Computed values

We ran r2SCAN on tetragonal Ta$_5$VPt$_2$ in P-4m2, tetragonal and found that its magnetization M is 0.13 Bohr magnetons per atom.

When tetragonal TaV$_4$Mn$_5$ in P4/mmm, tetragonal is calculated with r2SCAN, the magnetization M is 0.00 Bohr magnetons per atom.

When monoclinic Na$_3$Cu(NO$_3$)(P$_2$O$_7$)·3H$_2$O in P2$_1$/m, monoclinic is calculated with r²SCAN+U, the magnetization M is 0.00 Bohr magnetons per atom.

When Lu3Al2 in P42/mnm is calculated with r2SCAN, the magnetization M is 0.00 Bohr magnetons per atom.